Calculated properties

formula & system & theory & remark & Fermi level position above the GaN VBM where the stable charge state changes between 0 and -1 [eV] & Fermi level position above the GaN VBM where the stable charge state changes between -1 and -2 [eV] \\
\hline
O interstitial near where SiO$_2$ meets the (1-100) face of GaN & within the a-SiO$_2$ film, 0.7 Å away from interface no. 1, (2 Ga, 1 Si)-coordinated at net charge +2, (1 Ga, 1 Si)-coordinated at net charge -2 & TASK & one site in one model; a metastable level in HSE06; the same calculation in HSE06 missed its lab check & 2.14 & 2.58 \\